Calculated properties

| Compound | Space group | System | Method | Remark | Result |
|---|---|---|---|---|---|
| TiCoPtAl | R3m | Au substituting for Pt, 1 in 8 | DFT-PBEsol | doubtful | total spin magnetic moment of the cell 0.026 μB; maximum local spin moment 1.196 μB |
| fcc iridium | Fm-3m | substitutional erbium, substitution level 1/27 | HSEsol | doubtful | total spin magnetic moment of the cell 2.201 μB |
| AgInGeS4 | I-4 | Pb_In center, 1/5 substitution | TM | - | total spin magnetic moment of the cell 0.995 μB; maximum local spin moment 0.118 μB |
| Ca2LaTaO6 | Pc | Ag_Ca center (4-fold site), 1/8 substitution | r2SCAN+D3(BJ)-ATM | - | total spin magnetic moment of the cell 1 μB; maximum local spin moment 0.387 μB |
| La2SnO5 | Pbam | P_O center (next to 4 La), 1/20 substitution | DFT-r2SCAN | - | total spin magnetic moment of the cell 1 μB; maximum local spin moment 0.520 μB |
| NaFeO2 (sodium ferrite) | Pc | Mn_Fe center, 1/8 substitution | r2SCAN+rVV10 | - | total spin magnetic moment of the cell 1 μB; maximum local spin moment 3.695 μB |
| LaLuCu2O2Se2 | P4mm | Cu_Lu^0 center, supercell of 32 atoms | DFT-r2SCAN | doubtful: the moment doesn't fit the electron count, so bands are partly filled on this k-mesh | total spin magnetic moment of the cell 1.013 μB; maximum local spin moment 0.639 μB |
| Ca4OCl6 | P63mc | N_O center, 1/4 substitution | r2SCAN+D3(BJ) | - | total spin magnetic moment of the cell 1 μB; maximum local spin moment 0.791 μB |
| ordered Sc0.25Al0.75N | P3m1 | Si_Al center (site 4 of 6), 1/18 substitution | WC | doubtful: the moment doesn't fit the electron count, so bands are partly filled on this k-mesh | total spin magnetic moment of the cell 0.842 μB; maximum local spin moment 0.139 μB |
| Mg3Se2Te | Cc | As_Se center (site 1 of 2), 1/16 substitution | DFT-r2SCAN | - | total spin magnetic moment of the cell 1 μB; maximum local spin moment 0.418 μB |
| Sr3CaS4 | P4/mmm | P substituting for S (next to 6 Sr), 1 in 16 | DD-r2SCANH | - | total spin magnetic moment of the cell 1 μB; maximum local spin moment 0.686 μB |
| Cd2SnO4 | Pbam | Si substituting for Cd, 1 in 8 | r2SCAN+D3(BJ)-ATM | doubtful: the moment doesn't fit the electron count, so bands are partly filled on this k-mesh | total spin magnetic moment of the cell 0.875 μB; maximum local spin moment 0.136 μB |
| CuAu-ordered copper indium sulfide | P-4m2 | Ni_In center, 1/8 substitution | PBEsol+U | - | total spin magnetic moment of the cell 3.002 μB; maximum local spin moment 1.466 μB |
| palmierite-type Ba3Nb2O8 | R-3m | Au_Nb center, 1/4 substitution | DFT-PBEsol | doubtful: the moment doesn't fit the electron count, so bands are partly filled on this k-mesh | total spin magnetic moment of the cell 1.625 μB; maximum local spin moment 0.454 μB |
| AsP | - | Ge_As center in a sheet, 6.25% Ge-doped | SOGGA | - | total spin magnetic moment of the cell 1 μB; maximum local spin moment 0.215 μB |
| In3Ga2AlN6 | R3 | Cd substituting for Ga (site 1 of 2), 1 in 4 | PBEsol+D3(BJ) | doubtful | total spin magnetic moment of the cell 0.279 μB; maximum local spin moment 0.033 μB |
| wurtzite MgTe | P63mc | Fe substituting for Mg, 1 in 24 | DFT-r2SCAN | - | total spin magnetic moment of the cell 4 μB; maximum local spin moment 3.508 μB |
| Ge3N4 (germanium nitride) | I41/amd | Bi_Ge center (4-fold site), 1/12 substitution | mBJ | doubtful | total spin magnetic moment of the cell 0.373 μB; maximum local spin moment 0.071 μB |
| AgNiPtO4 | Imma | V_Ni^0 center, supercell of 28 atoms | HSE12s | - | total spin magnetic moment of the cell 6 μB; maximum local spin moment 1.376 μB |
| ZnN6 | P1 | Ag_i^0 center, supercell of 28 atoms | r2SCAN+D3(BJ)-ATM | - | total spin magnetic moment of the cell 1 μB; maximum local spin moment 0.125 μB |
| Ti3Pt2Zn | Pmma | Hf_Ti center (next to 4 Pt, 4 Ti and 4 Zn), 1/12 substitution | DFT (LDA) | doubtful | total spin magnetic moment of the cell 0.020 μB; maximum local spin moment 0.003 μB |
| ordered In0.5Ga0.5P0.75As0.25 | Cm | Pb_In center (next to 4 P), 1/8 substitution | EV93 | doubtful: the moment doesn't fit the electron count, so bands are partly filled on this k-mesh | total spin magnetic moment of the cell 0.650 μB; maximum local spin moment 0.085 μB |
| LiNbO3-type MgTiO3 | R3c | Ca substituting for Ti, 1 in 8 | DFT-r2SCAN | - | total spin magnetic moment of the cell 2 μB; maximum local spin moment 0.570 μB |
| CaMnP2O7 (calcium manganese pyrophosphate) | P-1 | Cl_O center (site 7 of 7), 1/28 substitution | HLE17 | - | total spin magnetic moment of the cell 19 μB; maximum local spin moment 4.683 μB |
| YFBr2 | - | V_Y^0 center in a sheet, supercell of 36 atoms | DFT-PBEsol | - | total spin magnetic moment of the cell 1 μB; maximum local spin moment 0.189 μB |
| TiGeO4 | Pmc21 | Cl_O center (next to 2 Ge and 1 Ti), 1/16 substitution | DFT (LDA) | doubtful: the moment doesn't fit the electron count, so bands are partly filled on this k-mesh | total spin magnetic moment of the cell 0.661 μB; maximum local spin moment 0.168 μB |
| Cs2AuBr7 | I4/mmm | V_Br^0 center (next to 1 Br), supercell of 30 atoms | r2SCAN+rVV10 | - | total spin magnetic moment of the cell 1 μB; maximum local spin moment 0.302 μB |
| MnS | I-4m2 | Cl substituting for S, 1 in 16 | DFT-r2SCAN | doubtful | total spin magnetic moment of the cell 0.002 μB; maximum local spin moment 4.172 μB |
| monoclinic barium orthotitanate | - | Rb_Ba center (6-fold site), 1/8 substitution | vdW-DF-cx | - | total spin magnetic moment of the cell 1 μB; maximum local spin moment 0.394 μB |
| La2MoO6 | P21/c | Nb substituting for Mo, 1 in 4 | DFT-r2SCAN | - | total spin magnetic moment of the cell 1 μB; maximum local spin moment 0.259 μB |
| SrCaNI | P-6m2 | neutral Sr vacancy, 32-atom cell | PBEsol+SOC | - | total spin magnetic moment of the cell 1.941 μB; maximum local spin moment 0.362 μB; maximum on-site orbital magnetic moment (absolute value) 0.001 μB |
| MgCd5S4Te2 | P3m1 | Sb_Te center (next to 4 Cd), 1/8 substitution | DFT-HSE06 | doubtful | total spin magnetic moment of the cell 0.000 μB; maximum local spin moment 0.000 μB |